Formula & Theory & Remark & 13 component of the linear electro-optic tensor r [pm/V] & 51 component of the linear electro-optic tensor r [pm/V] & 42 component of the linear electro-optic tensor r [pm/V] & 23 component of the linear electro-optic tensor r [pm/V] & 33 component of the linear electro-optic tensor r [pm/V] \\
\hline
orthorhombic potassium tetrathioantimonate & r2SCAN and r2SCAN+rVV10 & signs depend on the cell's orientation & -3.87 & -3.25 & 2.36 & 1.49 & -0.77 \\